Calculations on a Ga atom (in C2H5Ga; bonded to C, and to 3 Rh of the surface) of reacted GaEt3 (split into C2H5Ga (on Rh) and 2 × C2H5 (on Rh)) on bare Rh(111) (coverage 1.01 per nm²) with PBEsol ΔSCF on r2SCAN+rVV10 geometries (remark: not checked against measurements; other products may be lower) yield a core-level Ga 2p3/2 binding-energy shift (relative to Ga bonded to 3 C in gaseous GaEt3, after adding the adsorbate-free surface's work function) of -1.32 eV.

Calculations on an In atom (bonded to 5 O; 3.34 Å from the defect) at interstitial H (charge -1; as a hydroxyl; nearest metals In at 2.7 Å, In at 2.7 Å, Ga at 2.9 Å, In at 3.0 Å and In at 3.0 Å) in indium gallium oxide (amorphous, 1 In per 1 Ga) with HSE06 on r2SCAN geometries (remark: such values missed their lab check, which had only other elements; a learned potential made the glass; metals trap two of the electrons, and in HSE06 such forms are almost never as stable as charge +1) yield a C_Q (e²qQ/h) of ¹¹⁵In of 145 MHz.

With rev-vdW-DF2, we obtain for F atom transfer from adsorbed SiFI3 to the Si-terminated TaSi2(10-12) surface, leaving SiI3* (remark: this method missed its lab check; the path may rise further; only an estimate, as no saddle converged; further bonds break past the saddle) an activation energy from the adsorbed reactant of 0.38 eV and an ETS − E(gas-phase reactant) of -0.28 eV.

Calculations on an isolated neutral Ir–Au atom pair (ΔE = E_pair − ΣE_atom, lowest electronic state identified) with scalar-relativistic MP2 (remark: not checked against measurements; lacks spin-orbit coupling, which matters here) yield a two-body interaction energy at 1.2 Å separation of 130.8 eV, a two-body interaction energy at 1.3 Å separation of 83.08 eV, a two-body interaction energy at 1.4 Å separation of 52.12 eV, a two-body interaction energy at 1.5 Å separation of 32.28 eV, a two-body interaction energy at 2 Å separation of 0.531 eV and a two-body interaction energy at 2.2 Å separation of -1.731 eV.

Calculations on interstitial Ti in B4C (Cm) with HSE06 (remark: a lower state may be missing; this method missed its lab check) yield a lowest thermodynamically stable charge state of -2 e.

With r2SCAN, we obtain for the 90° Lomer dislocation in gallium arsenide (GaAs) (F-43m, cubic) (Burgers vector 1/2⟨110⟩, line along ⟨110⟩, glide plane (001), core structure: 5/7 ring, dipole array with cores 20 Å apart) (remark: not checked against measurements; the crystal between the cell's cores is strongly sheared) a θ_min at the As core of 93 degrees, a maximum bond angle at the As core of 127 degrees, a lowest Voronoi volume change per atom with respect to the bulk, As core of -10.4 % and a maximum Voronoi volumetric strain of an atom at the As core, relative to bulk of 18.9 %.

With r2SCAN with semicore states, we obtain for an O atom (bonded to 1 In and 2 Ga at 1.86 to 2.06 Å) in a-InGaZnO (In:Ga:Zn = 1:4:1) (pristine structure from quench run 2) (remark: such values missed their lab check; a learned potential made the glass) a ¹⁷O quadrupole coupling C_Q (eQV_zz/h) of 5.76 MHz.

Calculations on S on C's site in 3C-SiC (F-43m) (charge +2, no free-carrier scattering, 1e20 defects/cm³) with PBEsol (partly with r2SCAN force constants) + T-matrix and Boltzmann transport (remark: the same calculation in r2SCAN missed its lab check on dopants that give free carriers; the defect's scattering is probably a little low) yield a mean phonon-defect scattering rate at 2 THz (force-constant perturbation only) of 0.034 ns⁻¹, a mean phonon-defect scattering rate at 3 THz (force-constant perturbation only) of 0.21 ns⁻¹, a mean phonon-defect scattering rate at 4 THz (force-constant perturbation only) of 0.90 ns⁻¹, a mean phonon-defect scattering rate at 6 THz (force-constant perturbation only) of 9.8 ns⁻¹, a mean phonon-defect scattering rate at 8 THz (force-constant perturbation only) of 84 ns⁻¹ and a mean phonon-defect scattering rate at 12 THz (force-constant perturbation only) of 41 ns⁻¹.